First-principles data

Within PBEsol ΔSCF on r2SCAN+rVV10 geometries, a surface Hf atom (bonded to 5 O, and to O of the adsorbate; 1.4 Å below the adsorbate-free surface's top heavy atom) beside reacted CoCp(CO)2 (turned into C7H7CoNO2 (with NH2 from the slab, on Hf)) on aminated monoclinic HfO2(001), with 3.8 bridging NH2 and 3.8 bridging OH per nm² (coverage 0.95 per nm²) (remark: its lab check passed, but had no case like this; the surface is metastable, as it has a lower form; its calibration, in a metal, may not carry over; other products may be lower; less sure, as electrons probably drifted into a level that the hole pulls down; less sure for a transition metal in a compound) is found to have a Hf 4f7/2 binding energy (referenced to the vacuum level of the adsorbate-free surface, calibrated to one measured line) of 20.41 eV.